Computed values

Crystal; Space group; Case; Method; Surface energy γ [J m-2]
monoclinic Ni8Si2P; C2/m; (401) surface, non-spin-polarized; r²SCAN; 2.07